1. alpha-quartz SiO2, V(O)-F(O), spin magnetic moments of 1 and 0 μB in charge states +2 and +1, respectively, metastable in charge state +2: HSE06 hybrid DFT (remark: one charge is never the lowest (negative U); the pair isn't bound at some charges) ΔQ (+2/+1) 4.05 amu^½ Å, maximum atomic displacement between charge states +2 and +1 0.44 Å
2. amorphous Si3N4 with surface NH2 (4.3 nm⁻²) and NH (4.3 nm⁻²), band of the Si-N stretch of NH2 bonded to Si (3 modes per cell) at the reacting site before the step N-H* + Hf(NMe2)4 → N-Hf(NMe2)3* + HNMe2, computational cell 1.2 nm² in area: DFT (PBEsol) (remark: not checked against measurements; one small patch, and a learned potential made the glass) infrared band strength per cell for out-of-plane polarisation 56 km/mol
3. free-standing (101) slab of polar orthorhombic (Pca21) HfO2 with 8 cation layers, top and bottom surfaces each with 1 adsorbed HCl per 36 Å² cell, polar direction c: r2SCAN+rVV10 (remark: not checked against measurements; includes the effect of the field from its faces' net charge; the bare film is only metastable; it may have no barrier to the lower form; only metastable) E_ads per HCl on the clean slab (negative if exothermic) -2.942 eV
4. beta-Ga2O3 in C2/m, V(O)-N(O), O sites with 4 Ga ligands, mean bond length 2.01 Å, and 3 Ga ligands, mean bond length 1.87 Å, net spin moment 0 μB when the charge is +3 and 1 μB when it is +2: HSE06 hybrid DFT (remark: a lower electronic state was found; the pair isn't bound at some charges; the host also self-traps holes; from an extrapolated curve; such barriers missed their lab check, and real ones can be far lower) Marcus barrier for hole capture in charge state +2 0.33 eV
5. ordered Ga0.875Al0.125As in F-43m, point defect P(As), ordered alloy, 16e site, 1 Al + 3 Ga neighbours at a mean 2.45 Å, pure elements as reservoirs: HSE06 hybrid DFT (remark: not checked against measurements) defect formation energy with EF halfway between the VBM and CBM -0.13 eV, equilibrium charge state for a mid-gap Fermi level 0.00 e, ΔEf(q = 0) with the Fermi energy at the VBM -0.13 eV
6. InN in P6_3mc, WZ, [0001] tension, other σij = 0: r2SCAN meta-GGA transverse strain perpendicular to the loading direction and to [2-1-10] at 15% tensile strain -2.4 %, transverse strain perpendicular to the loading direction and to [2-1-10] at 16.3% tensile strain -2.3 %, transverse strain perpendicular to the loading direction and to [2-1-10] at 16.9% tensile strain -2.3 %, transverse strain perpendicular to the loading direction and to [2-1-10] at 17.5% tensile strain -2.3 %, transverse strain perpendicular to the loading direction and to [2-1-10] at 18.1% tensile strain -2.2 %, transverse strain perpendicular to the loading direction and to [2-1-10] at 18.8% tensile strain -2.1 %
7. bond scission of adsorbed CHCCCHO that gives CHCCCH* and O* on iridium (100): harmonic transition-state theory on RPBE//rev-vdW-DF2 base-10 logarithm of the forward reaction rate constant in s⁻¹ at 200 °C 2.0, base-10 logarithm of the forward reaction rate constant in s⁻¹ at 300 °C 3.9, base-10 logarithm of the forward reaction rate constant in s⁻¹ at 400 °C 5.3, log10 of the reverse rate constant in s⁻¹ at 300 °C, per site at unit coverages -0.5
8. monoclinic ZrO2 in P2_1/c, Ta(Zr)-Sr(Zr), charge -2, spin 1/2, about C1 symmetry, nucleus: Zr with 7 O at 1.99 to 2.32 Å, 3.92 Å from the atom with the most spin: r2SCAN on HSE06 geometries (remark: hardly checked against measurements for such a metal; the isotropic part lacks core polarization; in a test radical the isotropic part was over 25% off the all-electron value) axial hyperfine parameter b of ⁹¹Zr (defined by A∥ = a + 2b) 1.45 MHz